MACE-MPA-0 (machine-learned potential) run on Ni6InSn [P-6m2] finished: formation energy per atom = -0.13 eV/atom
MACE-MPA-0+D3(BJ) (machine-learned potential) run on Ga1 Li1 Se2 [I-42d] finished: formation energy per atom = -0.94 eV/atom
AM05 run on N2 O1 Sc1 Ta1 [Pmc21] finished: formation energy per atom = -2.02 eV/atom
r²SCAN+SOC run on Au2SnCuIn2 [P-4m2] finished: formation energy per atom = -0.11 eV/atom
WC run on In3GaSb4 [P-4m2] (remark: doubtful: it includes the strain energy of another functional's geometry) finished: formation energy per atom = -0.07 eV/atom
r²SCAN+D3(BJ)-ATM run on Mg2Cu3Bi [R-3m] finished: formation energy per atom = 0.04 eV/atom
r2SCAN run on Cu1 Ga1 Hf2 [Amm2] finished: formation energy per atom = -0.35 eV/atom
HSE06+D3(BJ) run on As1 Br1 O1 [P4/nmm] finished: formation energy per atom = -0.73 eV/atom
HSE06 run on N6 Nb5 Zr1 [R32] (remark: doubtful: it includes the strain energy of another functional's geometry) finished: formation energy per atom = -1.28 eV/atom
HSE06 run on brownmillerite Ca2Al2O5 (remark: doubtful: it includes the strain energy of another functional's geometry) finished: formation energy per atom = -3.13 eV/atom [measured: Ca2Al2O5 (phase not stated): formation enthalpy -707 kcal/mol, or -3.41 eV/atom (298 K)]
BLYP run on Ag1 Pt1 Y2 [Amm2] (remark: doubtful: it includes the strain energy of another functional's geometry) finished: formation energy per atom = -0.91 eV/atom
r²SCAN+D3(BJ) run on Br2 Se2 Ti1 [C2/m] finished: formation energy per atom = -1.14 eV/atom
r2SCAN run on Pb2CuO2F2 [I4/mmm] finished: formation energy per atom = -1.60 eV/atom
vdW-DF-cx run on Ba1 S3 Sr2 [P-3m1] (remark: doubtful: it includes the strain energy of another functional's geometry) finished: formation energy per atom = -2.44 eV/atom
r2SCAN run on Co2 Mg1 Sc1 Y1 [I-4m2] finished: formation energy per atom = 0.05 eV/atom
r2SCAN run on O4 Si1 Ti1 [P63mc] finished: formation energy per atom = -3.13 eV/atom
HSE06 run on Ag2 K1 P1 S4 [I-42m] finished: formation energy per atom = -0.58 eV/atom
r2SCAN run on BaZrAs2O8 [P-3] finished: formation energy per atom = -2.41 eV/atom
PET-OMAD-S (machine-learned potential) run on W2GaP [P4mm] finished: formation energy per atom = -0.11 eV/atom
optPBE-vdW run on Au3 P1 Se4 [I-42m] finished: formation energy per atom = 0.11 eV/atom
PET-OMat-S+D3(BJ) (machine-learned potential) run on Al1 Au1 S2 [R-3m] finished: formation energy per atom = -0.82 eV/atom
optB88-vdW run on ReVS3Se [P3m1] (remark: doubtful: it includes the strain energy of another functional's geometry) finished: formation energy per atom = -0.73 eV/atom
PET-OMAD-S (machine-learned potential) run on Ag1 Pd1 Zr4 [I422] finished: formation energy per atom = -0.22 eV/atom
HSE06 run on BaHgIn3 [I-4m2] finished: formation energy per atom = -0.45 eV/atom
PBEsol run on Ge1 Li2 S2 Se2 Sr1 [C2] finished: formation energy per atom = -1.21 eV/atom
r2SCAN run on Al1 O3 Sn1 [P-31m] finished: formation energy per atom = -2.37 eV/atom
PBEsol+D3(BJ)-ATM run on Cl1 F1 H4 Mg2 Rb2 [I4/mmm] finished: formation energy per atom = -1.06 eV/atom
r2SCAN run on Cd1 Mg1 S1 Te1 [Pm] finished: formation energy per atom = -0.91 eV/atom
vdW-DF run on C1 Ga1 Ta2 [R-3m] (remark: doubtful: it includes the strain energy of another functional's geometry) finished: formation energy per atom = -0.41 eV/atom
PET-OMat-S (machine-learned potential) run on Ag1 Au4 Mg2 [I4/mmm] finished: formation energy per atom = -0.35 eV/atom
vdW-DF-cx run on C5 Nb1 Si4 [P3m1] finished: formation energy per atom = -0.10 eV/atom
SCAN+rVV10 run on Cd1 Cs1 Ga1 Hg1 Se4 [C2] finished: formation energy per atom = -0.70 eV/atom